## ordered Na$_{0.5}$Rb$_{0.5}$Au (No. 225)
PBE results
density ρ: 6.870 g/cm3
average nearest-neighbor distance: 3.404 angstrom
lattice parameter along the a axis: 7.861 angstrom
⟨d⟩ from the Na site to its 8 NNs: 3.404 angstrom

## ordered Mg$_{0.875}$Cd$_{0.125}$O (No. 10)
PBE results
density ρ: 4.203 g/cm3
average nearest-neighbor distance: 2.130 angstrom
lattice parameter along the a axis: 5.304 angstrom
lattice constant b: 3.052 angstrom
lattice constant c: 10.18 angstrom
angle β between the conventional lattice vectors a and c: 100.0 °